Q: What does DFT (r2SCAN) give for Sn2PdAu4Ag in Pm (Pm-ordered, unlike-pair fraction 67%)?
A: The E_form is -0.07 eV atom⁻¹.

Task: estimate the rev-vdW-DF2 result for PtZrHfS6 in P3m1.
Answer: E_form -1.30 eV atom⁻¹